Formula  Case  Theory  Remark  Result
SiH4* → SiH3* + H* on Ru(0001) with 3.1 Me-amd per nm²  1.59 nm² cell, Me-amd: N,N'-dimethylacetamidinate  rev-vdW-DF2  this method missed its lab check on clean surfaces' barriers  reverse E_a relative to isolated adsorbed products 0.69 eV
Si2H6(ads) → SiH3SiH2(ads) + H(ads) over Cp-precovered (1.9 per nm²) Co/Si-terminated CoSi(100)  A = 1.56 nm²  optB88-vdW//rev-vdW-DF2  the same calculation in rev-vdW-DF2 missed its lab check on clean surfaces' barriers  reverse E_a relative to isolated adsorbed products 0.59 eV; saddle-point energy with respect to the gaseous reactant -1.94 eV
the reaction IrH(PF3)4* → Ir(PF3)4* + H* on Ir(111) precovered with 5.0 O per nm²  1.61 nm² cell  optB88-vdW//rev-vdW-DF2  the same calculation in rev-vdW-DF2 missed its lab check on clean surfaces' barriers; a pose with a barely broken bond is lower; an adsorbed state may be short-lived; the saddle is mainly another motion than the bond's breaking  reverse E_a relative to isolated adsorbed products 0.11 eV